Calculated properties

We ran HSE06 on MgSnSb2 (space group I-42d) and found that its volumetric mass density is 4.632 g/cm³, its mean distance to the closest neighbouring atom is 2.822 Å, its length of lattice vector a is 6.559 Å, its cell length c is 12.88 Å and its average distance d_avg from Mg to the 4 nearest atoms is 2.825 Å.
When GaNiAu₂ (space group #139) is calculated with SevenNet-l3i5 (machine-learned potential) (remark: doubtful: it relaxed to a cell whose proportions differ from the given one's by over 8%), the bulk modulus K is 134 GPa.
When Ag₆Cu₄ScZr (space group #25) (SL with (m, n) = (1, 1)) is calculated with r2SCAN, the volumetric mass density is 8.868 g/cm³, the mean distance to the closest neighbouring atom is 2.669 Å, the length of lattice vector a is 5.046 Å, the b-axis length is 5.362 Å, the cell length c is 7.181 Å and the average distance d_avg from Sc to the 16 nearest atoms is 3.066 Å.
We ran OFR2 on Nb₃Sb (space group #223) and found that its E_f is -0.3 eV per atom.
When Fe₄Mn₂SiGe (space group #123) (SL with (m, n) = (1, 1)) is calculated with AM05, the net spin moment is 1.4 μ_B/atom.
We ran WC on AlCo₄Mn₂Ge (space group #123) (SL with (m, n) = (1, 1)) and found that its net spin moment is 1.1 μ_B/atom.
When NiFeZrHf (space group #38) is calculated with HISS, the theoretical band gap is 0.0 eV.
When TiMnCo4Sn2 (space group P4/mmm) (1 + 1 superlattice) is calculated with r2SCAN, the mean atomic volume is 14 Å^3/atom.
We ran HSE06+BSE on NbTaK₂O₆ (space group #160) (SL with (m, n) = (1, 1)) and found that its median ħω of optical transitions is 6.449 eV.
We ran SevenNet-0 (machine-learned potential) on Zr₄C₃S (space group #65) and found that its Debye temperature from elastic wave velocities is 598.4 K.
We ran PBEsol on Ti2CrCo (space group P4/mmm) and found that its length of lattice vector a is 2.953 Å, its cell length c is 5.940 Å, its volumetric mass density is 6.625 g/cm³, its mean distance to the closest neighbouring atom is 2.561 Å and its average distance d_avg from Cr to the 8 nearest atoms is 2.559 Å.
We ran PBEsol on ErGdB₃C₂ (space group #47) (SL with (m, n) = (2, 2)) and found that its average distance d_avg from Er to the 10 nearest atoms is 2.628 Å.
We ran PET-OMat-S (machine-learned potential) on LaAg2Al2 (space group I4/mmm) and found that its elastic constant C44 is 31.98 GPa, its Poisson's ratio (Voigt–Reuss–Hill average) is 0.343, its polycrystalline P-wave velocity is 4.179 km s⁻¹, its v_t (polycrystal) is 2.045 km s⁻¹ and its Debye temperature from elastic wave velocities is 245.0 K.
We ran HSE06 on Rb4CuAgP2 (space group C2/m) (1 + 1 superlattice) and found that its E_f is -0.3 eV per atom.
We ran vdW-DF3-opt1 on BiSc₃SbTe (space group #13) (SL with (m, n) = (2, 2)) (remark: doubtful: it includes the strain energy of another functional's geometry) and found that its E_f is -1.0 eV per atom.
When GeSeS (space group Pmmn) (4 + 4 superlattice) is calculated with r2SCAN (remark: doubtful), the hole conductivity effective mass (directional harmonic mean) is 0.768 mₑ.
When a free-standing 2D crystal of In₂SeS (2L, θ = 180°, S atop Se) is calculated with r2SCAN+D3(BJ), the length of lattice vector a is 3.936 Å, the mean distance to the closest neighbouring atom is 2.583 Å, the thickness t measured between outermost atomic centres is 14.29 Å and the distance between the centres of the two layers is 9.050 Å.
We ran r2SCANh on ceria (CeO2) (space group Fm-3m) and found that its theoretical band gap is 3.1 eV. In the lab, CeO2 (Fm-3m) shows a band gap of 3.2 eV (approximate value).
We ran r2SCAN on CrCu₂SbTe₄ (space group #166) (SL with (m, n) = (2, 2)) and found that its E_f is 0.0 eV per atom.
We ran r2SCAN on calcium peroxide (space group #139) (remark: doubtful: two programs disagree under PBEsol) and found that its E_f is -2.1 eV per atom. As measured, it has a formation enthalpy of -157.5 kcal/mol.
We ran HSE06 on FeWTa₂ (space group #123) (remark: doubtful: it includes the strain energy of another functional's geometry) and found that its E_f is 0.0 eV per atom.
When Ga₂WNb₂Ta (space group #99) (SL with (m, n) = (1, 1)) is calculated with OFR2, the DOS within ~0.4 eV of E_F is 0.661 states/eV per atom.
When IrCoW₂ (space group #51) (SL with (m, n) = (2, 2)) is calculated with OFR2, the DOS within ~0.4 eV of E_F is 0.791 states/eV per atom.
When Ag₂Pd₂Rh₂ZrHf (space group #47) (SL with (m, n) = (2, 2)) is calculated with r2SCAN, the average distance d_avg from Hf to the 12 nearest atoms is 2.840 Å.